Simulation summary

PBE gives 3C-silicon carbide (+1% uniaxial strain along [001]) an elastic strain energy of 1.020 meV/atom and a uniaxial stress (+ tensile, − compressive) of 3.229 GPa.